Calculated properties

Q: What does r²SCANh give for BrClI<sub>2</sub>Se<sub>2</sub> (P1, triclinic) (remark: doubtful: it includes the strain energy of another functional's geometry)?
A: The energy relative to the composition-weighted average of SeICl and SeIBr in their P1 forms is 0.561 meV per atom.

Q: What does LDA give for BrCl<sub>3</sub>I<sub>4</sub>Se<sub>4</sub> (P1, triclinic) (remark: doubtful: it includes the strain energy of another functional's geometry)?
A: The energy relative to the composition-weighted average of SeICl and SeIBr in their P1 forms is 2.609 meV per atom.